Computed values

r2SCAN meta-GGA predicts that Si on C's site near the interface of nitrided SiO2 on the polar faces of 4H-SiC (3.1 Å into the 4H-SiC from interface 2, the C face, (000-1), of 4H-SiC against nitrided SiO2, at a site bonded to 4 Si) (remark: one site in one model; one charge is only metastable; includes a wider rearrangement of the stack; not converged with the cell's size; a broken-symmetry spin state; the same calculation in HSE06 missed its lab check) has a Fermi level above the 4H-SiC VBM at which charge states +3 and +2 have equal formation energy of -0.15 eV.